{"formula": "MgZn2Se3", "sg": "Imm2", "xc": "LDA", "enthalpy of formation [eV atom⁻¹]": -0.84}